Simulation summary

r2SCAN+rVV10 gives TaP (103) on top of Bi2Te3 (0001) a shortest nearest-neighbour distance across the interface of 2.98 angstrom and a dipole potential step across the interface of 0.498 eV.